| Formula | Symmetry | Case | Theory | Electron work function [eV] |
|---|---|---|---|---|
| rhombohedral Ta2ZrC2(01-18) | R-3m, rhombohedral | - | DFT-r2SCAN | 3.53 |
| Nb2N3 | Immm | (001) surface | DFT-r2SCAN | 4.08 |
| cubic AuCuSc2(331) | Fm-3m, cubic | - | DFT-r2SCAN | 3.39 |
| hexagonal Zr5Ge3O(10-11) | P63/mcm, hexagonal | - | DFT-PBEsol | 3.46 |
| D022 TaPd3 | I4/mmm | (112) surface | DFT-r2SCAN | 4.89 |
| tetragonal W4VGe2Si(112) | I4/mcm, tetragonal | - | DFT-PBEsol | 4.39 |
| ScMo3 | Fm-3m | (211) surface | DFT-r2SCAN | 3.56 |
| tetragonal Bi2Pd2Sr(103) | P4/nmm, tetragonal | - | DFT-r2SCAN | 3.83 |
| orthorhombic PtRh2Ge3(001) | Pnma, orthorhombic | - | DFT-r2SCAN | 4.55 |
| trigonal Ti3O(11-24) | P-31c, trigonal | - | DFT-r2SCAN | 3.47 |
| orthorhombic PtIrB(001) | Pnma, orthorhombic | - | r2SCAN+rVV10 | 5.41 |
| Sc2Hf2ZrSi3 | Cmcm | (312) surface | DFT-r2SCAN | 3.65 |
| Heusler AlNbRu2(211) | - | - | DFT-r2SCAN | 4.05 |
| Mo9Zn7Al20 | C2/m | (100) surface | DFT-r2SCAN | 4.50 |
| Ti2BN | I41/amd | (112) surface | DFT-r2SCAN | 3.58 |
| AcSnGe | I41md | (110) surface | DFT-r2SCAN | 3.51 |
| trigonal AlIn2Ni2(11-20) | P-3m1, trigonal | without spin polarization | DFT-PBEsol | 4.53 |
| tetragonal Al2Ni8Si(116) | I4/mmm, tetragonal | without spin polarization | DFT-r2SCAN | 4.97 |
| orthorhombic Ni4Ta3Si4(110) | Immm, orthorhombic | without spin polarization | DFT-r2SCAN | 4.84 |
| rhombohedral Pd6La2Si(0001) | R-3m, rhombohedral | - | DFT-r2SCAN | 4.07 |
| D019 MgCd3 | P63/mmc | (0001) surface | r2SCAN+rVV10 | 4.13 |
| orthorhombic ordered NaTa0.5Nb0.5Te2(011) | Pmmn, orthorhombic | - | r2SCAN+rVV10 | 4.02 |
| Co4Ni4PtAl | Cmmm | (111) surface | DFT-r2SCAN | 4.40 |
| CsSc3S4 | R-3m | (01-18) surface | r2SCAN+rVV10 | 2.41 |